DFT results

* ordered Cd0.6Zn0.4Se0.6Te0.4 [Cm], ε_[100] = -2.25%, uniaxial: GW (G0W0@PBEsol) calculated band gap 1.2 eV
* TiCrB4 [P6/mmm]: HSE06 calculated band gap 0.0 eV
* UFe2Si2 [I4/mmm]: LDA (VWN) calculated band gap 0.0 eV; vs experiment: band gap = 0 eV (ThCr2Si2 type, a metal, no gap)
* brookite TiO2, shear strain of +5.4% between the [001] and [100] directions: r²SCAN calculated band gap 2.7 eV; vs experiment: unstrained TiO2 (brookite, Pbca): band gap = 3.2 eV (approximate)
* Zr4NiGaN2 [P-6m2], (0001)-plane biaxial strain: +1.5%, cell clamped out of plane: SOGGA calculated band gap 0.0 eV
* ZnSnSb2 [I-42d], ε_[100] = +3%, uniaxial: BEEF-vdW calculated band gap 0.0 eV; vs experiment: unstrained ZnSnSb2 (chalcopyrite, I-42d): band gap = 0.4 eV (298 K)
* W2Co2NiRh [C2], (001)-plane biaxial strain: +1.6%, cell clamped out of plane: HSE06 calculated band gap 0.0 eV
* FeCo3 [Pm-3m]: LDA calculated band gap 0.0 eV